{"compound": "monoclinic KNaTiCl₆", "space_group": "P2₁", "method": "r2SCAN+U+rVV10", "B0 [GPa]": 17}
{"compound": "tetragonal HgGa₂SiAs₄", "space_group": "I4̄2m", "system": "(100) facet", "method": "DFT-r2SCAN", "specific surface energy [J/m^2]": 0.69}
{"compound": "cubic PbTe₂", "space_group": "Pa3̄", "method": "r2SCAN+rVV10", "formation energy from the elements [eV per atom]": -0.26}
{"compound": "CaMg8Ag4", "space_group": "I4/mmm", "system": "(110) surface", "method": "DFT-r2SCAN", "specific surface energy [J/m^2]": 0.93}